Computed values

Q: What does PBE give for ReRu2Si (space group Fm-3m)?
A: The formation energy is 0.1 eV atom⁻¹.